Computed values

According to PBEsol+D3, Ga substituting for Cd in Cd2ZnSe3 (Imm2) (1 in 10) (remark: doubtful: it includes the strain energy of another functional's geometry) has a substitution energy of 0.7 eV.
At the r2SCAN-L level, the (110) surface of tetragonal CaGa5Sc4 (No. 123) (4.8-Å-thick slab) shows an electronic DOS in a window of about ±0.2 eV centered on the Fermi energy of 0.662 states/eV per atom.
According to r2SCAN, monoclinic B8FeMo6V (No. 8) has a calculated energy gap of 0.0 eV.
At the PBEsol+DMFT level, a neutral tellurium vacancy defect in rhombohedral CrCsTe2 (No. 166) (28-atom supercell) shows a largest long-lived d-shell local moment in the paramagnetic state of 3.993 μ_B and a maximum instantaneous local moment of a d shell of 4.113 μ_B.
According to r2SCAN, the (11-20) surface of trigonal Mo2N4TiV (No. 156) (4.2-Å-thick slab) has a workfunction of 3.8 eV.
According to r2SCAN+rVV10, the (11-20) surface of trigonal H2SSeY2 (No. 164) (7.5-Å-thick slab) has a valence band maximum below the vacuum level of 5.4 eV.
According to DD-r2SCANH, Rb substituting for Sr (10-fold site) in Sr3TiO5 (I4/mcm) (1 in 12) (remark: doubtful: the cells may be in different spin or electronic states, so their differences needn't come from the stated change) has a calculated max. energy gap near E_F of 3.845 eV.
According to LDA, a neutral calcium vacancy defect (14-fold site) in tetragonal Ag2Ca3Pd (No. 123) (supercell size: 24 atoms, reference: pure elements) (remark: doubtful: it includes the strain energy of another functional's geometry) has an energy of formation of 1.9 eV.
At the PBEsol level, orthorhombic AuLaPt3 (No. 44) shows a formation energy of -0.5 eV per atom.
According to r2SCAN, the (110) surface of cubic CrH6Rb3 (No. 225) (9.3-Å-thick slab) has an EA of 1.5 eV.
According to HSE06, a zinc substitutional on gallium (site 2 of 3) in orthorhombic AlGa6Sb7 (No. 44) (1/12 substitution) has a substitution energy of 0.7 eV.
According to vdW-DF-C09, a neutral cobalt vacancy defect (site 3 of 3) in tetragonal AlCo6Ge (No. 123) (32-atom supercell) has an electronic DOS in a window of about ±0.4 eV centered on the Fermi energy of 1.272 states/eV per atom, a spin polarisation in the vicinity of the Fermi level of -62.30 %, a total spin magnetic moment of the cell of 28.03 μ_B and a maximum site-projected spin moment of 1.632 μ_B.